{"compound": "WMoSe4", "space_group": "P-3m1", "method": "r2SCAN+rVV10 and r2SCAN", "strongest infrared line [cm-1]": 287, "strongest infrared line's intensity [km/mol]": 85.6, "total infrared intensity [km/mol]": 125, "highest polar longitudinal frequency [cm-1]": 355}
{"compound": "Yb2O2S (ytterbium oxysulfide)", "space_group": "P-3m1", "method": "PBEsol+U", "strongest infrared line [cm-1]": 387, "strongest infrared line's intensity [km/mol]": 1708, "total infrared intensity [km/mol]": 3491, "highest polar longitudinal frequency [cm-1]": 533}
{"compound": "Au2O3", "space_group": "Fdd2", "method": "r2SCAN", "remark": "signs depend on the cell's orientation", "second-harmonic coefficient (d33) [pm/V]": 12.8, "second-harmonic coefficient (d32) [pm/V]": -9.06, "second-harmonic coefficient (d31) [pm/V]": 0.56}
{"compound": "HoN", "space_group": "Fm-3m", "method": "r2SCAN", "strongest infrared line [cm-1]": 172, "strongest infrared line's intensity [km/mol]": 4566, "total infrared intensity [km/mol]": 4566, "highest polar longitudinal frequency [cm-1]": 534}
{"compound": "GaAl3Sb4", "space_group": "P-43m", "method": "r2SCAN+rVV10", "highest mode slope [cm-1/GPa]": 6.2, "highest mode Gruneisen parameter": 1.06, "least Gruneisen parameter of modes from 50 cm-1": -2.0, "bulk modulus [GPa]": 57}
{"compound": "NdAuGe", "space_group": "P63mc", "method": "r2SCAN", "remark": "without LO-TO splitting", "top optical phonon [cm⁻¹]": 191}
{"compound": "DyFeO3", "space_group": "Pnma", "method": "r2SCAN+U", "vibrational free energy (50 K) [meV/atom]": 61, "vibrational free energy (100 K) [meV/atom]": 60, "vibrational free energy (200 K) [meV/atom]": 50, "vibrational free energy (298 K) [meV/atom]": 33, "vibrational free energy (600 K) [meV/atom]": -57, "vibrational free energy (1000 K) [meV/atom]": -232}
{"compound": "SnTa3S6", "space_group": "P63/mcm", "method": "r2SCAN", "phonon energy below which half of the resistivity at 77 K lies [meV]": 14}